Computed values

| Formula | Space group | Case | experimental value | Functional | Remark | Result |
|---|---|---|---|---|---|---|
| FeNi$_{2}$Cu | P4/mmm | - | - | phonons alone in PBEsol, with the spins held in order, at 300 K | - | phonon-limited electrical resistivity at 300 K 3.06 μΩ-cm; mean free path of conduction electrons at 300 K limited by lattice vibrations alone 47.3 nm |
| KMg$_{2}$BiSe | Cmcm | (010) facet | - | r2SCAN+rVV10 | may be polar | surface energy γ 0.69 J m⁻² |
| CsKMg$_{2}$H$_{2}$F$_{4}$ | I4/mmm | - | - | r2SCAN+rVV10 | - | magnetic moment 0.00 μB per atom |
| Mg2AsI3Br4 | P-3 | - | - | DFT-HSE06 | - | heat of formation -1.08 eV per atom |
| Co$_{6}$Ni$_{9}$Ga | P$\bar{6}$m2 | - | - | DFT-r2SCAN | - | atomic volume 10.8 Å3/atom |
| ScNbO$_{4}$ | Pnc2 | (110) facet | - | DFT-r2SCAN | - | surface energy γ 1.37 J m⁻² |
| half-Heusler LiCdSb | - | - | - | r2SCAN+rVV10 | - | magnetic moment 0.00 μB per atom |
| Cs$_{2}$TiO$_{3}$ | Cmce | - | - | r2SCAN+U | - | crystal density 4.41 g/cm³; signed distance to the hull of all other phases (positive above) -30 meV per atom |
| NH$_{4}$Na$_{2}$Tl$_{3}$Be$_{2}$InAlF$_{14}$ | P1 | - | - | DFT-r2SCAN | - | ε$_{elec}$ from r2SCAN 2.71 |
| Hf$_{3}$TaV$_{3}$C$_{3}$Cl$_{8}$ | P3m1 | - | - | DFT-r2SCAN | - | bulk modulus K 32 GPa |
| Ga2Al3SI9 | P1 | - | - | DFT-r2SCAN | - | heat of formation -0.71 eV per atom |
| spinel CdIn2Se4 | Fd-3m | - | CdIn2Se4 (P-42m): density = 5.54 g/cm³ (direct experimental density, not x-ray) | r2SCAN+rVV10 | - | crystal density 5.92 g/cm³; cohesive energy per atom 3.20 eV per atom |